Simulation summary

Crystal & Symmetry & System & Method & Remark & Result \\
\hline
monoclinic hafnium oxide & - & (N(O)–Si(Hf)) defect complex, charge 0, spin 1/2, on the O site with 4 Hf at a mean 2.20 Å, about C1 symmetry, nucleus: Si with 3 O at 1.65 to 1.71 Å and 1 N at 1.77 Å, part of the defect, 1.77 Å from the atom with the most spin & HSE & this charge is never the stable one & Voronoi spin population of the atom -0.004 electrons; s-orbital spin population in the atom's PAW sphere -0.005 electrons; p-orbital spin population in the atom's PAW sphere -0.007 electrons; d-projected spin magnetization within the atom's PAW sphere 0.004 electrons \\
4H-silicon carbide & - & Mn(Si) center, 4H polytype, charge -1, spin 2, on the quasi-cubic site of Si, about Cs symmetry, nucleus: Si with 4 C at 1.87 to 1.91 Å, 3.1 Å from the atom with the most spin, mean of 3 alike & PBEsol on HSE06 geometries & - & Voronoi spin population of the atom 0.025 electrons \\
α-quartz silica & - & C(Si) center, charge +1, spin 1/2, about C1 symmetry, nucleus: Si with 4 O at 1.61 to 1.62 Å, 4.15 Å from the atom with the most spin & HSE & - & Voronoi spin population of the atom 0.000 electrons \\
wurtzite gallium nitride & - & (B(Ga)–V(Ga)) defect complex, charge -1, spin 1, about C1 symmetry, nucleus: Ga with 4 N at 1.92 to 1.95 Å, 3.98 Å from the atom with the most spin & r2SCAN on HSE06 geometries & - & Voronoi spin population of the atom -0.004 electrons \\
Si2N2O & Cmc21 & Ti on Si's site, charge -2, spin 1, about C1 symmetry, nucleus: Si with 3 N at 1.64 to 1.76 Å and 1 O at 1.65 Å, 2.98 Å from the atom with the most spin, mean of 2 alike & DD-PBE0 on HSE06 geometries & this charge is never the stable one; the ground state is unsure & Voronoi spin population of the atom 0.018 electrons \\
β-silicon nitride & - & Au(Si) center, charge 0, spin 1/2, about C1 symmetry, nucleus: Si with 4 N at 1.69 to 1.74 Å, 1.69 Å from the atom with the most spin, the higher in isotropic coupling's size of 2 such & r2SCAN on HSE06 geometries & the ground state is unsure & Voronoi spin population of the atom 0.004 electrons \\
diamond cubic Si & Fd-3m & Ge on Si's site next to a vacancy of Si, charge +1, spin 1/2, about Cs symmetry, nucleus: Si with 4 Si at 2.35 to 2.36 Å, 3.84 Å from the atom with the most spin, mean of 2 alike & r2SCAN on HSE06 geometries & sensitive to the k-mesh & Voronoi spin population of the atom 0.036 electrons \\
zinc-blende Si0.5Ge0.5 & - & Si(i) center, an ordered alloy, charge +1, spin 1/2, about C1 symmetry, nucleus: Si with 4 Si at 2.34 to 2.41 Å and 1 Ge at 2.74 Å, part of the defect, 2.41 Å from the atom with the most spin & r2SCAN on HSE06 geometries & this charge is never the stable one; sensitive to the k-mesh & Voronoi spin population of the atom 0.009 electrons \\
HfZrO4 & Pc & Al on Hf's site next to a vacancy of O, polar orthorhombic phase, Hf and Zr in alternate (001) planes, charge 0, spin 1/2, on the O site with 2 Hf and 2 Zr at a mean 2.19 Å, about C1 symmetry, nucleus: Zr with 6 O at 2.04 to 2.28 Å, 3.45 Å from the atom with the most spin & r2SCAN on HSE06 geometries & - & Voronoi spin population of the atom 0.155 electrons \\